Ga3AlP3As in Cm, monoclinic by HSE06@PBE → calculated bandgap energy 2.10 eV
tetragonal BaTiO3, biaxially strained by -1% in the (001) plane by rigid-ion Morse (force field) (remark: doubtful) → strain energy per atom 1.703 meV/atom, average in-plane normal stress (+ tensile, − compressive) -2.176 GPa
InGa3As4 in P-43m by GW (G₀W₀@PBE) → calculated lowest direct band-gap energy E_dir 0.867 eV; vs measured: In0.25Ga0.75As (alloy, F-43m): band gap = 1.18 eV (film, strained on GaAs, optical measurement)
hexagonal MoTe2, under uniaxial strain of +2.4% in the [1-100] direction by rVV10 → lowest zone-center optical phonon frequency (negative if imaginary) 22.15 cm^-1